Calculated properties

With ωB97X-D3(BJ), we obtain for gaseous ZrCl(OH)⁺ (doublet, cation of: chloro(hydroxo)zirconium) a harmonic wavenumber (mode 1 of 6 in ascending order) of 121 cm-1, a harmonic wavenumber (mode 2 of 6 in ascending order) of 449 cm-1, a harmonic wavenumber (mode 3 of 6 in ascending order) of 460 cm-1, a harmonic wavenumber (mode 4 of 6 in ascending order) of 475 cm-1, a harmonic wavenumber (mode 5 of 6 in ascending order) of 818 cm-1 and a harmonic wavenumber (mode 6 of 6 in ascending order) of 3876 cm-1.